Simulation summary

a-InGaZnO₄, O atom (neighbours Ga at 1.89 Å (which has 4 O), Ga at 1.91 Å (4 O), Zn at 2.08 Å (4 O), Zn at 2.14 Å (4 O); 2.8 Å from the defect) at an O vacancy (charge 0; the missing O was bonded to 2 Ga and 1 Zn; nearest metals Ga at 1.3 Å, Zn at 1.9 Å, Ga at 2.5 Å, Ga at 3.1 Å and Zn at 3.4 Å), 1 eV broadening, energy scale calibrated to ZnO's measured peak by r2SCAN with half a core hole (remark: not checked against measurements; a learned potential made the glass) -> cross section at the 1st of 2 maxima in the O K-edge NEXAFS spectrum 1.53 Mb, σ_peak (O K-edge, 2nd of 2 peaks) 0.52 Mb